[r2SCAN+rVV10] monoclinic Mo2 S1 Se1 Te2 (space group #6), neutral sulfur on the molybdenum site (next to 1 S, 1 Se and 4 Te), 36 atoms/cell: theoretical maximum gap around the Fermi energy = 0.293 eV, theoretical highest occupied to lowest unoccupied eigenvalue gap = 0.146 eV
[HSE] trigonal Cl6 Cs1 In1 Pb1 (space group #149), aluminum substitutional on lead, 1/6 substitution: theoretical maximum gap around the Fermi energy = 3.474 eV, total spin magnetic moment of the cell = 1 Bohr magnetons, largest on-site spin moment = 0.115 Bohr magnetons
[GGA-PBEsol] tetragonal Ag1 Ga1 Ge1 Se4 (space group #82): theoretical maximum gap around the Fermi energy = 1.042 eV, theoretical highest occupied to lowest unoccupied eigenvalue gap = 1.042 eV [experiment: Ag1 Ga1 Ge1 Se4 (tetragonal): band gap = 2.27 eV]
[HSE] tetragonal Ba3 Hf2 O7 (space group #139), yttrium substitutional on barium (9-fold site), 1/6 substitution: theoretical maximum gap around the Fermi energy = 3.959 eV, theoretical highest occupied to lowest unoccupied eigenvalue gap = 0.656 eV, total spin magnetic moment of the cell = 1 Bohr magnetons, largest on-site spin moment = 0.228 Bohr magnetons